Computed values

Within r2SCAN, the (110) surface of MgTi2Nb [#123] (9.3-Å-thick slab) is found to have a mean distance to the closest neighbouring atom of 2.752 Å, a film thickness measured between the outermost atomic centers of 7.078 Å and a shortest interatomic distance d_min of 2.657 Å.
A sheet of Ga6Te4SeS [#8] (2-layer-thick film) was studied in r2SCAN+D3(BJ), where its mean distance to the closest neighbouring atom equals 2.481 Å, its z_max − z_min of the atomic positions equals 13.03 Å and its mean interlayer distance equals 7.512 Å.
The (100) surface of FeIrPt6 [#139] (7.7-Å-thick slab) was studied in PBEsol, where its mean distance to the closest neighbouring atom equals 2.632 Å, its film thickness measured between the outermost atomic centers equals 5.740 Å and its shortest interatomic distance d_min equals 2.592 Å.
The (100) surface of NaAg4Cl5 [I4/mmm] (3.9 Å film) was studied in r2SCAN, where its mean distance to the closest neighbouring atom equals 2.598 Å, its film thickness measured between the outermost atomic centers equals 2.474 Å and its shortest interatomic distance d_min equals 2.580 Å.
Within HSE06, the (110) surface of Al2CO [#122] (4.7-Å-thick slab) is found to have a mean distance to the closest neighbouring atom of 1.830 Å, a film thickness measured between the outermost atomic centers of 3.481 Å and a shortest interatomic distance d_min of 1.751 Å.
Within HSE06, the (010) surface of CaTiF6 [#12] (11.6-Å-thick slab) is found to have a mean distance to the closest neighbouring atom of 1.903 Å, a film thickness measured between the outermost atomic centers of 11.53 Å and a shortest interatomic distance d_min of 1.761 Å.
Within HSE06, the (100) surface of Cs2HgSnTe4 [#121] (9.0-Å-thick slab) is found to have a mean distance to the closest neighbouring atom of 3.038 Å, a film thickness measured between the outermost atomic centers of 7.689 Å and a shortest interatomic distance d_min of 2.760 Å.
The (11-20) surface of BaCuSi [#187] (6.2-Å-thick slab) was studied in r2SCAN, where its mean distance to the closest neighbouring atom equals 2.632 Å, its film thickness measured between the outermost atomic centers equals 4.416 Å and its shortest interatomic distance d_min equals 2.241 Å.
Within PBEsol, the (010) surface of YAu6Al [C2/m] (10.8 Å film) is found to have a mean distance to the closest neighbouring atom of 2.734 Å, a film thickness measured between the outermost atomic centers of 8.721 Å and a shortest interatomic distance d_min of 2.596 Å.
Within HSE06, the (100) surface of RbNa2SbO4 [I-42m] (11.9 Å film) is found to have a mean distance to the closest neighbouring atom of 2.096 Å, a film thickness measured between the outermost atomic centers of 10.84 Å and a shortest interatomic distance d_min of 1.858 Å.
Within HSE06, the (001) surface of alpha-PbCl2-type MnF2 (13.7-Å-thick slab) (remark: not the ground state) is found to have a mean distance to the closest neighbouring atom of 2.062 Å, a film thickness measured between the outermost atomic centers of 14.91 Å and a shortest interatomic distance d_min of 2.060 Å.
Within PBEsol, the (0001) surface of Cr3C2 [#167] (9.1-Å-thick slab) is found to have a mean distance to the closest neighbouring atom of 1.896 Å, a film thickness measured between the outermost atomic centers of 8.524 Å and a shortest interatomic distance d_min of 1.853 Å.
Within r2SCAN+rVV10, a sheet of GeI2 [R-3m] (2 layers) is found to have a mean distance to the closest neighbouring atom of 3.001 Å, a z_max − z_min of the atomic positions of 10.43 Å and a mean interlayer distance of 6.934 Å.
Within PBEsol, the (010) surface of MnCoAlB2 [Amm2] (5.8 Å film) is found to have a mean distance to the closest neighbouring atom of 1.966 Å, a film thickness measured between the outermost atomic centers of 4.357 Å and a shortest interatomic distance d_min of 1.741 Å.
The (100) surface of Pt2PdB [Cmcm] (8.4 Å film) was studied in r2SCAN, where its mean distance to the closest neighbouring atom equals 2.156 Å, its film thickness measured between the outermost atomic centers equals 6.828 Å and its shortest interatomic distance d_min equals 2.060 Å.
A (100) film of CdCoOS (ca. 11 Å thick, in the ordered crystal's own setting, outermost Cd sites occupied by Ca) was studied in PBEsol, where its mean distance to the closest neighbouring atom equals 2.131 Å, its z_max − z_min of the atomic positions equals 10.13 Å and its substituent–host nearest-neighbor distance in the film equals 2.219 Å.
The (001) surface of La2Au4Ag3 [#69] (14.5-Å-thick slab) was studied in r2SCAN, where its mean distance to the closest neighbouring atom equals 2.896 Å, its film thickness measured between the outermost atomic centers equals 12.21 Å and its shortest interatomic distance d_min equals 2.751 Å.
Within PBEsol, the (110) surface of Mn2PtPd [#47] (6.6-Å-thick slab) (remark: not the ground state) is found to have a mean distance to the closest neighbouring atom of 2.615 Å, a film thickness measured between the outermost atomic centers of 4.511 Å and a shortest interatomic distance d_min of 2.558 Å.
The (001) surface of Zr6Zn5In [#71] (6.5-Å-thick slab) was studied in r2SCAN, where its mean distance to the closest neighbouring atom equals 2.856 Å, its film thickness measured between the outermost atomic centers equals 4.779 Å and its shortest interatomic distance d_min equals 2.818 Å.
Within PBEsol, a (110) film of SrTl (ca. 8 Å thick, outermost strontium exchanged for lithium) is found to have a mean distance to the closest neighbouring atom of 3.172 Å, a z_max − z_min of the atomic positions of 5.266 Å and a substituent–host nearest-neighbor distance in the film of 3.032 Å.
Within r2SCAN, the (001) surface of Ti2Rh3 [#139] (7.5-Å-thick slab) is found to have a mean distance to the closest neighbouring atom of 2.555 Å, a film thickness measured between the outermost atomic centers of 5.615 Å and a shortest interatomic distance d_min of 2.514 Å.
The (100) surface of Ag2CdGeS4 [#121] (11.2-Å-thick slab) was studied in r2SCAN, where its mean distance to the closest neighbouring atom equals 2.309 Å, its film thickness measured between the outermost atomic centers equals 11.44 Å and its shortest interatomic distance d_min equals 2.160 Å.
Within r2SCAN, the (010) surface of Ag2CuAl2 [#44] (7.5-Å-thick slab) is found to have a mean distance to the closest neighbouring atom of 2.601 Å, a film thickness measured between the outermost atomic centers of 5.913 Å and a shortest interatomic distance d_min of 2.508 Å.
Within PBEsol, a (0001) film of Mn2Ga2Si (ca. 10 Å thick, in the ordered crystal's own setting, outermost Ga sites occupied by Pb) is found to have a mean distance to the closest neighbouring atom of 2.486 Å, a z_max − z_min of the atomic positions of 9.841 Å and a substituent–host nearest-neighbor distance in the film of 2.975 Å.
The (101) surface of KTlCl4 [#88] (12.6-Å-thick slab) was studied in HSE06, where its mean distance to the closest neighbouring atom equals 2.561 Å, its film thickness measured between the outermost atomic centers equals 11.72 Å and its shortest interatomic distance d_min equals 2.421 Å.
Within PBEsol, a (110) film of OsAl (ca. 11 Å thick, outermost osmium exchanged for ruthenium) is found to have a mean distance to the closest neighbouring atom of 2.566 Å, a z_max − z_min of the atomic positions of 8.463 Å and a substituent–host nearest-neighbor distance in the film of 2.539 Å.
A sheet of Hf2VS2Se4 [Cm] (2 layers) was studied in r2SCAN+D3(BJ), where its mean distance to the closest neighbouring atom equals 2.518 Å, its z_max − z_min of the atomic positions equals 9.341 Å and its mean interlayer distance equals 6.120 Å.
The (110) surface of Sc5IrNi4 [#123] (6.6-Å-thick slab) was studied in r2SCAN, where its mean distance to the closest neighbouring atom equals 2.639 Å, its film thickness measured between the outermost atomic centers equals 4.652 Å and its shortest interatomic distance d_min equals 2.528 Å.
The (100) surface of Rb2CdF2Cl2 [I4/mmm] (6.9 Å film) was studied in HSE06, where its mean distance to the closest neighbouring atom equals 2.552 Å, its film thickness measured between the outermost atomic centers equals 5.071 Å and its shortest interatomic distance d_min equals 2.211 Å.
The (100) surface of Ti2TaGe2 [#127] (13.5-Å-thick slab) was studied in r2SCAN, where its mean distance to the closest neighbouring atom equals 2.587 Å, its film thickness measured between the outermost atomic centers equals 12.29 Å and its shortest interatomic distance d_min equals 2.532 Å.
The (110) surface of Ba3LaS4 [#13] (11.1-Å-thick slab) was studied in r2SCAN, where its mean distance to the closest neighbouring atom equals 2.981 Å, its film thickness measured between the outermost atomic centers equals 9.861 Å and its shortest interatomic distance d_min equals 2.792 Å.
The (11-20) surface of Mg4PtSi2 [#166] (11.0-Å-thick slab) was studied in r2SCAN, where its mean distance to the closest neighbouring atom equals 2.545 Å, its film thickness measured between the outermost atomic centers equals 8.930 Å and its shortest interatomic distance d_min equals 2.354 Å.